| crystal | symmetry | method | ρλ product along the least favorable axis [×10⁻¹⁶ Ω m²] |
|---|---|---|---|
| Hf2TiRh5 | Pbam | r2SCAN | 21.9 |
| Ni2Ga | P63/mmc | r2SCAN | 25.3 |